DFT results

B2 W0.5Mo0.5 (space group Pm-3m, #221) / PBE / mean density of states in a window of roughly ±0.2 eV centred on EF 0.535 states/eV per atom
NbWC (space group Pmn21) / PBEsol / volume 12.9 Å3/atom
ordered Sc0.5Al0.5N (space group P3m1, #156), +1.6% biaxial strain in the (0001) plane / SevenNet-l3i5 (machine-learned potential) (remark: without LO-TO splitting) / highest Γ-point phonon frequency 679 cm-1
Ca2AsBr (space group R-3m, #166) / PBEsol / formation energy -1.62 eV atom⁻¹
CdIn2 (space group Fm-3m, #225) / PBEsol / bulk modulus 43 GPa
GeO2 (space group I41/amd, #141) / PBEsol / theoretical density 5.503 g/cm³ / mean nearest-neighbor separation 1.876 Å / lattice parameter along the a axis 3.727 Å / c 9.091 Å / shortest Ge nearest-neighbor distance 1.876 Å; vs expt.: GeO2 (phase not stated): density = 4.228 g/cm³ (298 K)
MoAg (space group P4/nmm, #129), on the lattice of ZrAg / AM05 / mean density of states in a window of roughly ±0.2 eV centred on EF 0.982 states/eV per atom / average band velocity magnitude at EF 3.668 10⁵ m/s
D022 TiAl3, at 3 GPa / PBEsol (remark: without LO-TO splitting) / highest Γ-point phonon frequency 363 cm-1
IrRhAg2 (space group P3m1) / LDA / mean density of states in a window of roughly ±0.2 eV centred on EF 0.872 states/eV per atom / average band velocity magnitude at EF 4.001 10⁵ m/s
Cd2SSe (space group P-4m2), -2.4% biaxial strain in the (001) plane / MACE-MPA-0 (machine-learned potential) / volume 27.8 Å3/atom
IrCu (space group P4/mmm, #123), on the lattice of NiCu / LDA / mean density of states in a window of roughly ±0.2 eV centred on EF 1.045 states/eV per atom / average band velocity magnitude at EF 4.732 10⁵ m/s
NaLi2Sb (space group Fm-3m, #225), at 7.5 GPa / WC / computed lowest direct band-gap energy E_dir 2.571 eV